We ran PBEsol on rescaled r2SCAN geometries on cleavage through a sheet of La on Cu sites in the (111) plane of Cu in Fm-3m (4.52 La per nm² or 1 per 4 primitive cells of the plane, neutral cell, cut between atomic planes 2.06 Å apart) (remark: not checked against measurements; the guests by themselves already part the crystal) and found that its change in work of separation per La solute atom vs. the undoped crystal, without surface relaxation is -2.15 eV, its σ_max of the rigid traction–separation curve (estimated at the r²SCAN peak position) is 7.77 GPa and its relative change in maximum cleavage stress with respect to the pristine crystal, estimated at the separation where the r²SCAN traction peaks is -67.2 %.